DFT results

CuMoZr2 in P4/mmm by r²SCAN -> formation energy from the elements -0.09 eV/atom
AcBrClH in R3m by r2SCAN+rVV10 shifted to the HSE06 gap -> n_⊥c (λ = 589 nm) 1.99, real part of the refractive index for E ∥ c at 589 nm 1.89